Simulation summary

compound & symmetry & observed & functional & result \\
\hline
lanthanum copper selenide (LaCuSe$_2$) & #14 & density = 6.65 g/cm³ (monoclinic, X-ray) & r²SCAN & convex hull distance ΔE$_{hull}$ 0.0 meV/atom; cohesion energy 4.76 eV atom⁻¹; D$_{calc}$ 6.40 g/cm^3 \\
ScTi2N3 & Immm & - & r²SCAN & pressure derivative of the highest mode frequency 3.8 cm-1/GPa; Grüneisen constant of the highest-frequency vibration 1.66; lowest mode Grüneisen parameter γ$_i$, excluding modes below 50 cm-1 1.33; K 265 GPa \\